Simulation summary

r2SCAN run on C-polar (111) surface of zinc-blende SiC with a mixed monolayer (⅓ CN, ⅔ H) under an applied strain of +0.8% finished: electron affinity χ = 6.58 eV
r2SCAN run on (⅓ ML CCH + ⅓ ML CN + ⅓ ML H)/3C-SiC(111) (C face, strain = +2.6%) finished: electron affinity χ = 5.61 eV
HSE06 run on H on diamond (111) at −1% strain finished: electron affinity χ = -1.61 eV
r2SCAN run on ⅔ H + ⅓ Br on Si(111) at +2% strain finished: electron affinity χ = 4.59 eV
r2SCAN run on C face of 3C-SiC(111) with 1/3 ML each of CN, H and SiH3 at a strain of +2.6% finished: electron affinity χ = 5.82 eV